Calculations on O at an interstitial site near the interface between (11-20)-oriented 4H-SiC and its SiO2 overlayer (d = 1.0 Å from interface 2 into a-SiO2, bonding: 2 Si (q = +2), 2 Si (q = -2)) with TASK (remark: one site in one model; its rebonding leaves an atom further out short of a bond; the same calculation in HSE06 missed its lab check) yield a disproportionation energy U_eff for 2 D^q → D^(q+1) + D^(q−1), q = -1 of -1.12 eV.
With HSE06, we obtain for interstitial hydrogen near the interface of a HfO2/SiO2 stack on Si0.75Ge0.25(001) strained to the Si lattice (1.3 Å deep in a-SiO2 from interface 1 (top (001) surface of Si0.75Ge0.25), bonded to 1 Si at q = +1, to 1 Si at q = -1) (remark: one site in one model; its rebonding leaves an atom further out short of a bond; not converged with the cell's size; this method missed its lab check) a disproportionation energy U_eff for 2 D^q → D^(q+1) + D^(q−1), q = 0 of -0.31 eV.
With r2SCAN, we obtain for V_Si near the interface of SiO2 on strain-relaxed Si0.5Ge0.5(001) (4.9 Å into Si0.5Ge0.5 from interface 2, local environment 2 Ge + 2 Si) (remark: one site in one model; a nearby site is lower; a lower state of another sort isn't counted; not converged with the cell's size; the same calculation in HSE06 missed its lab check) a disproportionation energy U_eff for 2 D^q → D^(q+1) + D^(q−1), q = 0 of 0.64 eV.
Calculations on V_Ge near the SiO2/Si0.75Ge0.25(110) interface with Si0.75Ge0.25 coherently strained to Si (2.9 Å into Si0.75Ge0.25 from interface 1, local environment 1 Ge + 3 Si) with r2SCAN (remark: one site in one model; not converged with the cell's size; the same calculation in HSE06 missed its lab check) yield a disproportionation energy U_eff for 2 D^q → D^(q+1) + D^(q−1), q = -1 of 0.27 eV.